compound, space group, case, functional, result
P-gold(I) bromide, -, "two-dimensional crystal, 5 monolayers", PBE+D3(BJ), height between the outermost atoms 28.85 Å; mean spacing of the layers 6.208 Å
TaPbSeS, P31m, -, GGA-PBE, volume 23.6 Å³/atom